First-principles data

r2SCAN+rVV10 run on Pm-3n V3Sn(100) on Fm-3m RbI(100) (remark: this method failed a lab check: work of separation) finished: ideal work of separation = 0.740 J m⁻²
r2SCAN+rVV10 run on Mg2Si(110)/rhombohedral BaTiO3(11-20) interface, fit 2 finished: ideal work of separation = 1.44 J m⁻², shortest film–substrate distance = 1.77 Å, interface dipole Δ = 0.496 eV